Q: What does rev-vdW-DF2//r2SCAN+rVV10 give for the reaction O(surface) + H2S(g) → S(surface) + H2O(g) on initially clean monoclinic HfO₂(1̄11) with 10.7 O atoms per nm² replaced by S (surface unit cell of 1.31 nm²) (remark: not checked against measurements; a rebuilt layer, which a real surface needn't reach)?
A: The average ΔE of reaction over the coverage range from zero to the present coverage is 0.52 eV and the mean differential reaction energy over the coverage step from 6.9 per nm² to this coverage is 0.92 eV.

Task: estimate the RPBE//r2SCAN+rVV10 result for the reaction 1/2 I2(g) → I(surface) on Al(110) surface carrying 8.9 adsorbed iodine atoms per nm², with no termination before adsorption (surface unit cell of 0.90 nm²) (remark: r2SCAN+rVV10 missed its lab check; a rebuilt layer, which a real surface needn't reach).
Answer: average ΔE of reaction over the coverage range from zero to the present coverage -1.01 eV and mean differential reaction energy over the coverage step from 6.7 per nm² to this coverage -0.92 eV

Task: estimate the rev-vdW-DF2//r2SCAN+rVV10 result for the reaction HCl(g) → HCl(surface, split or whole) on Si(110), with one H on each top Si atom, after adsorbing 4.8 HCl per nm² (1.25 nm² cell) (remark: r2SCAN+rVV10 missed its lab check on metals; a rebuilt layer, which a real surface needn't reach).
Answer: average ΔE of reaction over the coverage range from zero to the present coverage -0.66 eV and mean differential reaction energy over the coverage step from 3.2 per nm² to this coverage -0.81 eV

Q: What does HSE06//r2SCAN+rVV10 give for the reaction N(surface) + 3 HCl(g) → 3 Cl(surface) + NH3(g) on reconstructed clean β-Si₃N₄(0001) surface after replacement of 1.3 N atoms per nm² with 3 Cl each (surface unit cell of 1.50 nm²) (remark: not checked against measurements; a rebuilt layer, which a real surface needn't reach; its edge-sharing tetrahedra may be unusually reactive)?
A: The average ΔE of reaction over the coverage range from zero to the present coverage is -6.99 eV and the mean differential reaction energy over the coverage step from 0.7 per nm² to this coverage is -7.74 eV.

Task: estimate the r2SCAN+rVV10 result for the reaction O(g) → O(surface) on Pt(111) surface carrying 7.5 adsorbed oxygen atoms per nm², with no termination before adsorption (surface unit cell of 0.80 nm²) (remark: this method missed its lab check; a rebuilt layer, which a real surface needn't reach; r2SCAN+rVV10's magnetism here may be an artefact).
Answer: average ΔE of reaction over the coverage range from zero to the present coverage -3.92 eV

Task: estimate the HSE06//r2SCAN+rVV10 result for the reaction OH(surface) + HCl(g) → Cl(surface) + H2O(g) on rearranged variant of OH/a-SiO₂ after 2.8 Cl-for-OH substitutions per nm² (surface unit cell of 1.45 nm²) (remark: not checked against measurements; a rebuilt layer, which a real surface needn't reach; one patch of a glass that a learned potential made).
Answer: average ΔE of reaction over the coverage range from zero to the present coverage 0.20 eV and mean differential reaction energy over the coverage step from 1.4 per nm² to this coverage 0.23 eV

Q: What does r2SCAN+rVV10 give for the reaction 1/2 O2(g) → O(surface) on initially bare Cu(110), after adsorbing 16.7 O per nm² (0.72 nm² cell) (remark: this method missed its lab check; a rebuilt layer, which a real surface needn't reach; r2SCAN+rVV10's magnetism here may be an artefact)?
A: The average ΔE of reaction over the coverage range from zero to the present coverage is -1.64 eV and the mean differential reaction energy over the coverage step from 11.2 per nm² to this coverage is -1.19 eV.

Q: What does rev-vdW-DF2//r2SCAN+rVV10 give for the reaction OH(surface) + HCl(g) → Cl(surface) + H2O(g) on Si0.5Ge0.5(100), with OH on each dimer's Si and H on its Ge, on alternate sides of the row, after replacing 0.8 OH per nm² by Cl (surface unit cell of 1.23 nm²) (remark: r2SCAN+rVV10 missed its lab check on metals; one random arrangement of the alloy)?
A: The average ΔE of reaction over the coverage range from zero to the present coverage is -0.29 eV.